Calculated properties

At the optB88-vdW//rev-vdW-DF2 level, RhF6 adsorbed on Rh(111) precovered with 6.0 CH3 per nm² (1.01 nm² cell) (remark: the same calculation in rev-vdW-DF2 missed its lab check on clean surfaces; the search may have missed a lower arrangement of the layer) shows an adsorption energy (negative if bound) of -5.18 eV and a change in adsorption energy from the clean surface (positive if weaker) of -0.87 eV.
According to rev-vdW-DF2, the band of the O-H stretch of OH bonded to two Hf and Mo (one mode per cell) at the reacting site after the step O-H* + MoO2Cl2 → O-MoO2Cl* + HCl on hydroxylated m-HfO₂(001) with 7.6 bridging OH/nm² (A_cell = 1.1 nm²) (remark: such values missed their lab check in r2SCAN+rVV10; the product may have lower forms) has a harmonic wavenumber of 3616 cm-1.
According to ωB97M-V/C-PCM//B3LYP-D4, H₃PO₄ attack on a SiH₂(GeH₃)-OH cluster representing SiGe with Si–O bond rupture in aqueous medium (direct reaction in 1 M etchant without forming an adduct, 3 extra explicit solvent waters) (remark: this method missed its lab check) has a Gibbs energy of the reactant complex relative to the separated reactants (25 °C) of 26.6 kJ/mol, a Gibbs energy of the transition state relative to the separated reactants (Si-O forms, Si-O breaks and 3 H transfers, 25 °C) of 80.5 kJ/mol and a Gibbs energy of the product complex relative to the separated reactants (25 °C) of 11.5 kJ/mol.
According to rev-vdW-DF2//r2SCAN+rVV10, the etch step (*N)2(*NH)SiF + HF(g) + HF(g) → (*N)2SiF2···*NH2 + HF(g) (HF adding across the Si-N back bond (to *NH), with a second HF as the proton's relay) on β-Si₃N₄(0001) with 6.0 × 10^14 cm⁻² NH₂ and 6.0 × 10^14 cm⁻² NH (A = 1.50 nm² per surface cell) (remark: not checked against measurements) has a reaction energy (from the separated reactants to the separated products) of 0.16 eV, a reaction energy (from the separated reactants to the adsorbed products, before desorption) of -0.54 eV and a desorption energy of the gaseous product of 0.70 eV.
At the rev-vdW-DF2 level, NH₃(ads) → NH₂(ads) + H(ads) on Mo(321) at a F precoverage of 10.8 nm⁻² (lateral cell area: 1.11 nm²) (remark: this method missed its lab check on clean surfaces' barriers) shows an activation barrier from the adsorbed reactant of 0.99 eV, a reverse activation barrier from the separately adsorbed products of 1.17 eV and an energy of the transition state less that on the clean surface, both relative to the gas of 0.72 eV.
According to RPBE on rescaled rev-vdW-DF2 geometries, W in place of one Si atom 0.5 Å below the Si/Ti-terminated C54-TiSi2(131) surface (axes a < b < c) (remark: the same calculation in rev-vdW-DF2 missed its lab check on pure metals) has a substitution energy (W taken from solid W, Si returned to solid Si) of 1.18 eV and a segregation energy (from the like site 4.6 Å deep, negative if this site is favored) of -0.78 eV.
At the G0W0@ωB97X-D3(BJ)//ωB97X-D3(BJ) level, gaseous SeH(NiPr2) (name: (diisopropylamido)hydridoselenium) (remark: not checked against measurements) shows a binding energy of occupied level 17 (counted from the highest, with levels of like energy grouped) of 22.1 eV, a binding energy of occupied level 18 (counted from the highest, with levels of like energy grouped) of 22.2 eV, a binding energy of occupied level 19 (counted from the highest, with levels of like energy grouped) of 23.7 eV, a binding energy of occupied level 20 (counted from the highest, with levels of like energy grouped) of 25.1 eV and a binding energy of occupied level 21 (counted from the highest, with levels of like energy grouped) of 28.0 eV.
At the DD-RSH-CAM level, Mn on Mg's site in MgZn7Se8 (F-43m) (an ordered alloy) shows a distance from the Mn atom to its nearest neighbour, Se (charge 0) of 2.53 Å and a displacement of the Mn atom from the lattice site (charge 0) of 0.00 Å.
According to r2SCAN+rVV10, the band of the C-H stretch of CH bonded to two C and N (2 modes per cell) at the reacting site after the step SiH3(NiPr2) → SiH3* + NiPr2* on bare Ru(0001) (1.0 nm² cell) (remark: such values missed their lab check in r2SCAN+rVV10; the product may have lower forms) has a harmonic wavenumber of the band's lowest mode of 2687 cm-1 and a harmonic wavenumber of the band's highest mode of 2692 cm-1.
According to r2SCAN+rVV10, an O atom (in C5H2F6O2; bonded to C, and to Si of the surface; accepting an H bond from O) of reacted hexafluoroacetylacetone (enol) (inserted into a surface Ge-Si bond) on dimer-reconstructed Si₀.₅Ge₀.₅(100) bearing OH on Si and H on Ge in all dimers, in an alternating left-right pattern along the row (coverage 0.82 × 10¹⁴ cm⁻²) (remark: one random arrangement of the alloy; other products may be lower) has a bond length O-C of 1.42 Å, a bond length O-Si (to the surface) of 1.67 Å, a hydrogen-bond length from H to its acceptor (accepted from O) of 1.86 Å and a height above the adsorbate-free surface's top heavy atom of -0.2 Å.
According to LAK on r2SCAN geometries, an O atom (bonded to 1 In and 2 Zn; to 2 In and 2 Zn without the defect; 2.50 Å from the defect) at an O vacancy (charge +2; the missing O was bonded to 1 Ga and 3 Zn; nearest metals Zn at 2.3 Å, Zn at 2.4 Å, Zn at 2.6 Å, Ga at 3.0 Å and Zn at 3.4 Å) in amorphous In-Ga-Zn oxide (In:Ga:Zn = 2:1:3) (remark: such values missed their lab check; a learned potential made the glass) has a quadrupole coupling C_Q of ¹⁷O of 4.91 MHz.
At the r2SCAN+rVV10 level, trivalent Si center back-bonded to two Si atoms and one O atom near the Si(001)/Al₂O₃ interface (0.6 Å into the Si from interface 1, the upper (001) face of Si against Al2O3, total charge 0, reaction: Si• + H2S → Si-SH + H) (remark: one path at one site in one model; the bonds that change differ from those named; the released atom ends up bonded, not free; only one step of a longer route, starting from an intermediate; not checked against measurements) shows a reverse barrier of 0.24 eV.